DFT results

crystal & space group & case & theory & remark & result \\
\hline
SrO & Fm$\bar{3}$m & (211) face, 15.8 Å slab, with a stepped cut in a cell of 7.30 × 8.94 Å, for the Sr atom 1.08 Å below the outermost atom & r²SCAN & may depend on the slab's thickness & Bader effective charge Q 1.48 e; shortest Sr-O interatomic distance 2.284 Å \\
CoAl & Pm-3m & (111) surface, 16.3 Å slab, with a stepped cut in a cell of 3.99 × 6.91 Å, for the Al atom 0.52 Å below the outermost atom & r²SCAN & - & Bader effective charge Q 1.54 e; shortest Al-Co interatomic distance 2.408 Å \\
TaLiO$_3$ & R3c & (10$\bar{1}$1) face, LiNbO3-type structure, 16.9 Å slab, with a stepped cut in a cell of 5.47 × 9.09 Å at 86°, on one of the slab's two faces, for the O atom 0.46 Å below the outermost atom & r²SCAN & may depend on the slab's thickness; the slab may have begun to change phase, so it may depend on the thickness & Bader effective charge Q -1.15 e; shortest O-Ta interatomic distance 1.78 Å \\
PbTe & Fm-3m & (111) surface, 18.9 Å slab, with a stepped cut in a cell of 4.62 × 8.00 Å, for the Te atom 1.40 Å below the outermost atom & r²SCAN & may depend on the slab's thickness & Bader effective charge Q -0.70 e; shortest Te-Pb interatomic distance 3.065 Å \\
BeTe & F$\bar{4}$3m & (111) face, 19.6 Å slab, with a stepped cut in a cell of 8.01 × 8.01 Å at 60°, on one of the slab's two faces, for the Be atom 1.62 Å below the outermost atom & r²SCAN & may depend on the slab's thickness & Bader effective charge Q 1.53 e; shortest Be-Te interatomic distance 2.387 Å \\
Ge & Fd-3m & (111) surface, 29.5 Å slab, cut between atomic planes 2.46 Å apart, reconstructed in a cell of 4.02 × 6.96 Å, on one of the slab's two faces, for the Ge atom 0.81 Å below the outermost atom & r²SCAN & - & Bader effective charge Q 0.00 e; nearest-neighbour Ge-Ge distance 2.438 Å \\
CdSe & F$\bar{4}$3m & (100) face, 18.4 Å slab, with a stepped cut in a cell of 6.13 × 6.13 Å, for the Se atom 0.14 Å below the outermost atom & r²SCAN & may depend on the slab's thickness & Bader effective charge Q -0.68 e; shortest Se-Cd interatomic distance 2.45 Å \\